LiMg6CrO8 (space group #123)
functional: r2SCAN+U
spin polarisation of a current along its best direction: 0.0 %
largest altermagnetic splitting: 0.00 eV
mean altermagnetic splitting: 0.000 eV

PtI3Br (space group #9)
functional: r2SCAN+rVV10
density: 6.40 g/cm³
cohesive energy: 2.58 eV/atom